First-principles data

Within r²SCAN+rVV10 shifted to the HSE06 gap, Nb2S9 (space group P-1) is found to have a long-wavelength limit of the optical refractive index n$_{∞}$ of 2.68, a high-frequency relative permittivity of 7.16, a refractive index at a wavelength of 589 nm of 3.15, an optical anisotropy Δn in the long-wavelength limit of 0.285, an optical birefringence at 589 nm of 0.889 and an optical absorption edge at 1 μm⁻¹ (direct transitions only) of 2.09 eV.
Cd2UO5 (space group C2/c) was studied in r²SCAN shifted to the HSE06 gap, where its long-wavelength limit of the optical refractive index n$_{∞}$ equals 2.03, its high-frequency relative permittivity equals 4.13, its refractive index at a wavelength of 589 nm equals 2.08, its optical anisotropy Δn in the long-wavelength limit equals 0.126, its optical birefringence at 589 nm equals 0.132 and its V-number equals 28.